DFT results

Within revPBE, ordered Na$_{0.5}$Li$_{0.5}$Ta$_{0.5}$Nb$_{0.5}$O$_{3}$ (space group R3, rhombohedral) (remark: doubtful: it includes the strain energy of another functional's geometry) is found to have an E$_{form}$ of -2.6 eV/atom.
A two-dimensional structure of α-tin monoxide (space group P4/nmm, tetragonal) (1-layer) was studied in MACE-MPA-0 (machine-learned potential) (remark: doubtful: it includes the strain energy of another functional's geometry), where its E$_{form}$ equals -1.3 eV/atom.